Computed values

With DFT (PBEsol), we obtain for Cs₂MnO₄Rb in No. 44 (up-up-down spin configuration) a highest spin magnetic moment among all atomic sites of 1.577 μB and an energy difference ΔE with respect to the FM-initialised solution of 0.393 meV per Mn atom.